{"formula": "Be2GeSiAs4", "sg": "I-4", "xc": "r2SCAN shifted to the HSE06 gap", "n⊥c (λ = 589 nm)": 3.61, "refractive index nc at 589 nm": 3.58}
{"formula": "EuCuBi", "sg": "P6_3/mmc", "xc": "r2SCAN+rVV10", "g(EF) [per eV per atom]": 0.17}
{"formula": "NiZr2Te4", "sg": "Cm", "xc": "r2SCAN+rVV10", "remark": "metallic, and in good metals electrons carry most of the heat", "K/μ": 1.63, "longitudinal speed of sound [km/s]": 3.87, "shear-wave speed cs [km/s]": 2.25, "average sound velocity [km/s]": 2.50, "Debye temperature [K]": 251, "lower limit of lattice thermal conductivity [W/(m·K)]": 0.53}
{"formula": "ScMgNi", "sg": "Cmcm", "xc": "r2SCAN", "400–700 nm absorption cross section per volume of a sphere in water in the small-particle limit [μm²/μm³]": 20, "700–1350 nm absorption cross section per volume of a sphere in water in the small-particle limit [μm²/μm³]": 4.7}
{"formula": "Y2SnSe", "sg": "R-3m", "xc": "HSE06", "computed band gap with SOC [eV]": 0.00}
{"formula": "Ca2Au3In6", "sg": "P-62m", "xc": "r2SCAN", "shear modulus [GPa]": 19.0, "Young's modulus [GPa]": 51.8, "Poisson's coefficient ν": 0.36, "crystallographic density Dx [g cm⁻³]": 8.21, "bulk modulus (K) [GPa]": 61.7, "universal anisotropy index A^U": 0.22}
{"formula": "Sr2InBi4", "sg": "I4/mmm", "xc": "r2SCAN+rVV10", "free-carrier plasma frequency [eV]": 5.38, "RMS Fermi velocity [×10⁵ m/s]": 10.5, "ρ0 × λ [×10⁻¹⁶ Ω m²]": 19.2, "smallest principal plasma frequency [eV]": 2.66, "Drude plasma energy (maximum over directions) [eV]": 6.31, "figure of merit ρλ along the optimal transport axis [×10⁻¹⁶ Ω m²]": 14.5}
{"formula": "V4Cr3Ru", "sg": "Pmmm", "xc": "r2SCAN", "C11 [GPa]": 336, "C12 [GPa]": 75.3, "C13 [GPa]": 66.9, "C22 [GPa]": 269, "C23 [GPa]": 133, "C33 [GPa]": 268}